DFT results

compound  symmetry  case  measured  functional  remark  calculated VBM–CBM gap [eV]
monoclinic RuFeP4  P2/m  (001) plane strained biaxially by -1%  -  DFT (LDA)  -  0.20
Ru5InAl4  P4/mmm  -  -  r2SCAN-L  -  0.00
triclinic AgAuGa2Te8  P-1  -  -  HISS  doubtful: it relaxed to a cell whose proportions differ from the given one's by over 8%  0.43
trigonal ordered SnReSe2.5Te1.5  P3m1  at 6 GPa  -  hybrid DFT (HSE06)  -  0.00
orthorhombic Si2CSn  Pmm2  at 1.5 GPa  -  DFT (r2SCAN)  -  0.00
monoclinic La4PdAuSn8  Cm  -  -  hybrid DFT (HSE06)  -  0.00
trigonal Hf3S2Se2Te2  P3m1  +5.4% shear deformation between [1-100] and [0001]  -  HSEsol  -  0.00
W7O6F30  R-3  on the lattice of Te7O6F30  -  DD-r2SCANH  -  6.37
Rb3ClBr2  P-3m1  -  -  DFT (LDA)  -  3.91
tetragonal NiGe2  I4/mmm  -  -  r2SCAN-L  -  0.00
orthorhombic Hf4Zr2FeAs2  Amm2  -3% [010] uniaxial strain, lateral dimensions fixed  -  SOGGA  -  0.00
monoclinic TeSe2  C2  -  -  HSE06+D3(BJ)  -  1.01
Fr3CuAg2As2  C2/m  -  -  DSH  -  2.09
trigonal Hf2SnS4Se2  P3m1  (0001) plane strained biaxially by -0.75%  -  r2SCANh  -  1.33
Sc2In3YN6  P3m1  -  -  DFT (LDA)  -  1.14
monoclinic PbZrTi2O7  P2_1/m  at the lattice parameters of PbHf2ZrO7  -  r2SCAN+rVV10  -  2.81
hexagonal NbCo2  P6_3/mmc  (0001) plane strained biaxially by +1.6%  unstrained NbCo2 (MgCu2 type, Fd-3m): band gap = 0 eV (a metal, no gap)  DFT (PBEsol)  -  0.00
AgInGa5  P4/mmm  -  -  hybrid DFT (HSE06)  -  0.00
rhombohedral ordered In0.125Ga0.375Al0.5P  R3m  -  -  hybrid DFT (HSE06)  -  1.92
Ru3MoN2  P3m1  -  -  hybrid DFT (HSE06)  -  0.00
HfTaS2Se2  C2/m  -  -  rev-vdW-DF2  -  0.00
tetragonal AgAlGeO4  I-4  -  -  hybrid DFT (HSE06)  -  2.34
cubic KBaHgBi  F-43m  -  -  TPSS  -  0.77
trigonal Nb3WTi2C6  P-3m1  -  -  WC  -  0.00
gamma-InSe  R3m  -  band gap = 1.25 eV (γ, single crystal, 298 K, PL peak energy, exfoliated multilayer flake about 20 nm thick, photoluminescence)  CAM-B3LYP  -  3.33
tetragonal CrCoPt2  P4/mmm  (001) plane strained biaxially by +1.5%  -  HSE12s  doubtful: it relaxed to a cell whose proportions differ from the given one's by over 8%  0.00
trigonal Nb3Mn5Co3Ga  P3m1  -  -  HSEsol  -  0.00
anti-ReO3 Cu3N  -  -  optical gap = 1.92 eV (anti-ReO3, UV-vis absorption)  hybrid DFT (HSE06)  -  0.97
orthorhombic Ir3Rh3Al2  Pmmm  -  -  hybrid DFT (HSE06)  -  0.00
AuAg  Pm-3m  -  -  hybrid DFT (HSE06)  -  0.00
SnMoS4  -  ultrathin sheet  -  HSEsol  doubtful: the gap is so narrow that the bands may be crossed or inverted  0.13
monoclinic PbZrSi2O7  C2  -  -  DD-r2SCANH  -  5.93